Task: estimate the r2SCAN+rVV10 result for the reaction SiH(NMe2)3 → SiH(NMe2)2* + NMe2* (SiH(NMe2)3 = tris(dimethylamino)silane) on clean (110) facet of W (simulation cell cross-section 1.13 nm²) (remark: this method missed its lab check on barriers).
Answer: surface reaction barrier starting from the adsorbed state 0.20 eV and saddle-point energy relative to the isolated reactants -2.09 eV

Task: estimate the DD-RSH-CAM result for a B atom occupying a Te lattice site in rhombohedral bismuth telluride (Wyckoff 6c, local environment 3 × Bi and 2 × Te, avg. neighbor distance 3.36 Å) (remark: spin-orbit coupling matters here, and is left out; a charge may not be stable; this method missed its lab check).
Answer: trap level E<sub>t</sub> − E<sub>v</sub> (3+/1−) 0.26 eV, trap depth E<sub>c</sub> − E<sub>t</sub> (3+/1−) 0.43 eV, trap level E<sub>t</sub> − E<sub>v</sub> (1−/2−) 0.70 eV and trap depth E<sub>c</sub> − E<sub>t</sub> (1−/2−) 0.00 eV

Q: What does r2SCAN ΔSCF give for a Ga atom (neighbours O at 1.83, 1.83 and 1.84 Å; H at 1.64 Å; nearest metal Zn at 2.93 Å; 1.64 Å from the defect) at an O vacancy holding one H (charge +1; as H on metal; the missing O was bonded to 1 Ga and 3 Zn; nearest metals Ga at 1.8 Å, Zn at 2.1 Å, Zn at 2.3 Å, Zn at 2.8 Å and Zn at 2.9 Å) in InGaZnO<sub>4</sub> quenched into the amorphous state at 270 K ps⁻¹ (remark: not checked against measurements; a learned potential made the glass; without the cell's charged background, about 0.2 eV higher per unit of positive charge)?
A: The E<sub>B</sub>(Ga 2p) − ⟨E<sub>B</sub>(Ga 2p, defect-free film)⟩ is -0.15 eV.

Q: What does HSE06-D3(BJ)//r2SCAN+rVV10 give for the reaction In-O-H* + HfCl4 → In-O-HfCl3* + HCl (next cycle's ligand exchange; following O-H* + InMe3 → O-InMe2* + CH4 and then O-InMe2* + H2O → O-InMe(OH)* + CH4 and then O-InMe(OH)* + H2O → O-In(OH)2* + CH4; the grafted In is bonded to one O and one OH of the surface) on α-cristobalite SiO2(101) with 4.9 single silanols per nm² (1.63 nm² cell) (remark: r2SCAN+rVV10 missed its lab check on barriers)?
A: The barrier height referenced to the adsorbed state is 1.27 eV, the energy of the transition state above the separated reactants is -0.83 eV, the reverse barrier from the adsorbed products is 0.01 eV and the E<sub>a</sub>,overall incl. desorption (largest energy increase from any state to a later one) is 1.56 eV.

Task: estimate the r2SCAN molecular dynamics result for one impact of a neutral 14.3 eV Xe atom on Pt(111) without adsorbates (projectile launched 45° from the normal, aimed to miss one top-layer platinum atom by 1.08 Å and another by 1.87 Å, 0 K substrate, depths taken from the highest host atom, negative above it) (remark: one trajectory, not a mean).
Answer: potential energy change at 1.3 fs -0.07 eV, potential energy change at 16.5 fs -0.11 eV, potential energy change at 30.6 fs -0.11 eV, potential energy change at 44.8 fs 0.02 eV, potential energy change at 59 fs 0.66 eV and potential energy change at 73.9 fs 2.26 eV

Task: estimate the transition-state theory on rev-vdW-DF2//r2SCAN+rVV10 result for the reaction O-H* + HfCpCl3 → O-HfCl3* + CpH (HfCpCl3 = trichloro(cyclopentadienyl)hafnium) at a full inhibitor layer of (dimethylamino)trimethylsilane (bound by SiMe3(NMe2) + H* → SiC3H9* + C2H7N; 2.5 per nm²) on OH-terminated amorphous HfO<sub>2</sub> (6.7 OH nm⁻²) (lateral cell area 1.19 nm², under 10 Pa of gas) (remark: not checked against measurements; one patch of a glass that a learned potential made; with estimated vibrations).
Answer: log10 of the surface reaction rate constant relative to the adsorbed state, k in s⁻¹, T = 250 °C -4.3

Task: estimate the r2SCAN+rVV10 result for the etch step HBr(g) → Br (on 3 Au) + H (on 1 Au) (HBr breaking its H-Br bond) on (111)-oriented gold with a clean surface (1.16 nm^2 surface supercell).
Answer: ΔZPE of activation from the adsorbed state -0.03 eV, ZPE correction to the transition-state energy (vs. separated reactants) -0.03 eV, zero-point vibrational energy correction to the adsorption energy before reaction 0 eV and zero-point energy correction to the reaction energy, from separated reactants to product 0.01 eV

Task: estimate the ωB97M-V//ωB97X-D3(BJ) result for the gas-phase dissociation Cu(acac)(CO) → Cu(acac) + CO (acac: acetylacetonato) (remark: not checked against measurements).
Answer: bond dissociation energy at 0 K 1.40 eV

Q: What does r2SCAN + Boltzmann transport with a constant mean free path give for tetragonal As1 Cu1 Si1 Zr1 [P4/nmm] (cell and coordinates from the r²SCAN meta-GGA) (remark: this method missed its lab check; the bands' parts of the mean Hall coefficient nearly cancel, so unequal scattering could change even its sign; so anisotropic that a polycrystal's value can lie far from the mean)?
A: The apparent carrier conc. n<sub>Hall</sub> at 295 K (from magnitude of avg. R<sub>H</sub>) is 0.927 ×10²² cm⁻³ and the carrier Hall mobility normalised to a mean free path of 1 nm at 295 K is 2.16 cm2/V·s.

Task: estimate the optB88-vdW//r2SCAN+rVV10 result for the reaction Mo(NMe2)4 → MoC8H24N4* (in which the surface's N-Si bond parts; Mo(NMe2)4 = tetrakis(dimethylamido)molybdenum) on a-Si<sub>3</sub>N<sub>4</sub> slab terminated by NH<sub>2</sub> (4.3 nm⁻²) and NH (4.3 nm⁻²) (simulation cell cross-section 1.16 nm²) (remark: r2SCAN+rVV10 missed its lab check on barriers; a structure isn't fully relaxed; its edge-sharing tetrahedra may be unusually reactive; one patch of a glass that a learned potential made; the adsorbed and transition states count from slightly different forms of the surface; the slab has a lower form).
Answer: surface reaction barrier starting from the adsorbed state 1.52 eV

Q: What does ωB97X-D3(BJ) give for gaseous W(CO)4(PH3) (name: tetracarbonyl(phosphine)tungsten)?
A: The ZPVE is 1.669 eV.

Q: What does RPBE//rev-vdW-DF2 give for CH<sub>2</sub>C* on Cu(111) (remark: the same calculation in rev-vdW-DF2 missed its lab check)?
A: The formation energy with CH<sub>4</sub>(g) and H<sub>2</sub>(g) as reference states is 3.96 eV.

Q: What does DLPNO-CCSD(T)/CBS//B3LYP-D4 plus ωB97M-V/SMD solvation give for the conversion of H<sub>2</sub>O<sub>2</sub> and SiH(OH)(GeH<sub>3</sub>)<sub>2</sub> to H<sub>2</sub>O and SiH(OH)(GeH<sub>3</sub>)(OGeH<sub>3</sub>) in an aqueous medium (undissociated solutes at 1 mol L⁻¹ in pure water, no explicit solvent molecules) (remark: checked against only a few measurements)?
A: The reaction free energy at 25 °C is -461.8 kJ mol⁻¹.

Task: estimate the ωB97M-V/SMD//B3LYP-D4 with 12 explicit outer waters and a learned potential's vibrations result for the aqueous conversion of [ZrF(OH)2(H2O)4]⁺ (pentagonal bipyramidal, singlet) to [ZrF(OH)2(H2O)5]⁺ (dodecahedral, singlet) (any H2O consumed or released counted as liquid water) (remark: not checked against measurements; unsure by about 10 kJ/mol).
Answer: standard Gibbs energy difference (products − reactants) at 25 °C 6.0 kJ mol⁻¹

Task: estimate the DFT-r2SCAN result for the C11b WSi<sub>2</sub> (501)[010] symmetric tilt grain boundary (remark: not checked against measurements).
Answer: W<sub>sep</sub> 3.86 J m-2

Q: What does HSE06 ΔSCF on r2SCAN+rVV10 geometries give for a C atom (in C3H5O2; bonded to 3 H and C) of reacted EtCOOH (split into C3H5O2 (on Al) and H (on O)) on bare α-Al2O3(0001) (coverage 0.73 per nm²) (remark: other products may be lower)?
A: The E<sub>B</sub>(C 1s) (adsorbate-free surface E<sub>vac</sub> = 0, calibrated to one experimental line) is 290.35 eV.

Q: What does PBEsol on rescaled r2SCAN geometries give for a free-standing 0.43 nm thick (110) film of cubic scandium trialuminide [Pm-3m] (thickness 3 atomic layers, two Al-terminated surfaces, T = 300 K, I ∥ [1-10]) (remark: not checked against measurements; functionals differ widely on its moments)?
A: The ballistic Landauer conductance per width is 3.41 G₀/nm, the ballistic conductance per unit cross-sectional area is 0.611 ×10¹⁵ S/m², the ballistic conductance per area normalized to the bulk value is 1.06 and the CRTA conductivity divided by the bulk value at identical τ is 0.846.

Task: estimate the scalar-relativistic PBE0 result for an isolated pair of neutral Kr and I atoms (lowest electronic state found, relative to the separate atoms) (remark: not checked against measurements).
Answer: potential energy of interaction with the atoms 3.5 Å apart 0.000 eV

Q: What does PBE0-D3(BJ) on r2SCAN+rVV10 geometries give for the reaction Ca-O + H2O → Ca-OH + H-O of one molecule with one Ca-O bond in CaMgSi<sub>2</sub>O<sub>6</sub> in the amorphous state (at one 2.24 Å bond picked for a low transition state, with the attacked Ca bonded to 5 O, and the leaving O to 1 Si, 1 Mg and 1 Ca at angles of 99° and 107° to the bond) (remark: barely checked against measurements; a learned potential made the glass; other bonds change too; probably about 0.2 eV too low, to judge by coupled cluster on molecules; the search is unsure in glasses with a metal; the attacked bond doesn't fully break)?
A: The energy of the transition state with respect to the separated reactants (free molecule and glass) is -0.45 eV and the activation barrier ΔE‡ referenced to the molecule's most stable precursor state at the bond is 0.31 eV.

Q: What does DFT-HSE06 give for a Si vacancy near the interface of SiO2 on Si(001) under 1.5% biaxial compression (site with 4 bonded Si neighbours, 7.7 Å into Si from interface 1) (remark: one site in one model; one charge is only metastable; this method missed its lab check)?
A: The vertical charge transition level above the Si VBM (charge +1 → 0) is 0.25 eV, the relaxation energy after the vertical transition from charge +1 to 0 is 0.29 eV, the vertical charge transition level above the Si VBM (charge 0 → +1) is -0.30 eV, the relaxation energy after the vertical transition from charge 0 to +1 is 0.26 eV and the mass-weighted structural difference between the equilibrium geometries in charge states +1 and 0 is 6.8 amu^½ Å.

Q: What does harmonic transition-state theory on r2SCAN+rVV10//rev-vdW-DF2 give for the reaction Co(EtCp)2* → Co(cyclo[C(CHCH3)CHCHCHCH])(EtCp)* + H* on Al/Co-terminated CoAl(110) (remark: the same calculation in rev-vdW-DF2 missed its lab check on barriers; the slab's lower magnetic state isn't used)?
A: The log10 k<sub>f</sub>(200 °C) in s⁻¹ is 6.8, the log10 k<sub>f</sub>(300 °C) in s⁻¹ is 7.9, the log10 k<sub>f</sub>(400 °C) in s⁻¹ is 8.7, the log10 k<sub>b</sub> (s⁻¹ per site, unit coverages) at 300 °C is -1.1 and the log10 γ at 300 °C, γ = reaction probability per gas-surface collision is 0.0.

Q: What does DD-RSH-CAM give for interstitial Cr in cubic BAs [F-43m] (remark: a lower state may be missing; this method missed its lab check on levels)?
A: The E<sub>ZPL</sub> (hole capture, initial charge 0) is 1.42 eV, the reorganisation energy λ for hole capture by a centre of charge 0 is 0.08 eV, the vertical emission energy for radiative hole capture by the 0 state is 1.34 eV and the emission bandwidth at 300 K for hole capture by a center of charge 0 is 0.15 eV.

Q: What does transition-state theory on r2SCAN+rVV10 give for the reaction Si-O + HCl → Si-Cl + H-O of one molecule with one Si-O bond in phosphosilicate glass with one P to eight Si (modelled as Si32P4O74) (at one 1.63 Å bond picked for a low product, with the attacked Si bonded to 4 O, and the leaving O to 2 Si at an angle of 137° to the bond) (remark: not checked against measurements; the glass is a bond-switching model; may be several orders of magnitude too high; rough, as the saddle's unstable mode wasn't resolved; no tunnelling or back reaction)?
A: The log10(r/s⁻¹) for the per-bond rate r at 25 °C and an equilibrium gas pressure of 1 bar is -34.2.

Task: estimate the r2SCAN+rVV10 result for a shorted capacitor of polar (Pca21) Hf0.5Zr0.5O2 (001) between Ti-ended TiN(111) electrodes (8 cation planes thick, ordered alloy, rock-salt TiN strained to fit the film, abrupt single-domain model, polarization counted from cubic fluorite, with 1/6 O added for each outermost cation at its top interface) (remark: not checked against measurements; sensitive to spin).
Answer: Φ<sub>Bn</sub>(P↑) − Φ<sub>Bn</sub>(P↓), averaged over both interfaces 0.20 eV

Q: What does HSE06 (partly with r2SCAN force constants) + T-matrix and Boltzmann transport give for a Mo atom occupying a B lattice site in cubic boron nitride [F-43m] (defect density 1e20 cm-3, +1 charge state, 2 unpaired spins, 300 K, BTE-RTA, electron-phonon scattering not included) (remark: the same calculation in r2SCAN missed its lab check on dopants that give free carriers; the defect's scattering is probably a little low; leaves out scattering by the defect's spin or reorientation; from a small supercell, whose images affect the defect strongly)?
A: The vibrational frequency below which modes carry 50% of the phonon heat flux is 12 THz and the phonon MFP at 50% thermal conductivity accumulation is 100 nm.

Task: estimate the HSE06-D3(BJ)//r2SCAN+rVV10 with a CCSD(T) cluster correction result for the etch step (*Si)SiCl3 → *SiCl + SiCl2(g) (SiCl2 leaving; once the site has reacted with 2 HCl) on mono-H-terminated Si(111), one H per top-layer Si (1.15 nm^2 surface supercell) (remark: not checked against measurements).
Answer: reaction energy to the adsorbed products, before desorption 1.40 eV

Q: What does optB88-vdW on rev-vdW-DF2 geometries give for an ordered monolayer of the amine C18H39N (R-NH2 → RNH2*, R = octadecyl) on clean Mo(110) single-crystal surface (coverage 4.77 molecules nm⁻², 1 per surface cell) (remark: not checked against measurements; noisy by about 0.05 eV)?
A: The φ (uncoated substrate) is 4.85 eV.

Task: estimate the HSE06 on r2SCAN geometries result for a Ga atom (bonded to 5 O at 1.89 to 1.99 Å) in Ga<sub>2</sub>O<sub>3</sub> in the amorphous state (sample 3, generated by quenching, no defect introduced) (remark: such values missed their lab check; a learned potential made the glass).
Answer: NQCC C_Q for Ga-71 30.6 MHz

Task: estimate the ωB97M-V//ωB97X-D3(BJ) result for gaseous InS (name: indium monosulfide).
Answer: S(3p) character of the attached electron's orbital at the anion's equilibrium geometry 51 %, In(5s) character of the attached electron's orbital at the anion's equilibrium geometry 22 %, In(5p) character of the attached electron's orbital at the anion's equilibrium geometry 20 %, fraction of the relaxed anion's excess-electron orbital outside the occupied free-atom shells 7 % and r<sub>rms</sub> (added-electron orbital, anion at its optimized geometry) 2.2 Å

Task: estimate the RPBE ΔSCF on r2SCAN+rVV10 geometries result for a Cl atom (bonded to Mo, and to Ru of the surface; one of 2 alike) of intact adsorbed MoO2Cl2 on Ru(0001), with a quarter layer of O in hcp hollows (2×2) (coverage 0.99 per nm²) (remark: its lab check passed, but had no case like this; at best metastable, as a reacted form is lower).
Answer: Fermi-referenced Cl 2p3/2 XPS binding energy calibrated to a single measured peak 198.41 eV

Q: What does binary-encounter-Bethe (BEB) theory on Hartree-Fock orbitals with an ωB97M-V threshold give for gaseous nBuSH (name: 1-butanethiol)?
A: The peak total electron-impact ionisation cross-section is 14.6 Å².

Task: estimate the r2SCAN + SOC result for hexagonal Ru1 Si1 Zr1 [P-62m] (cell and coordinates from the r²SCAN meta-GGA).
Answer: average Fermi velocity 5.08 ×10⁵ m/s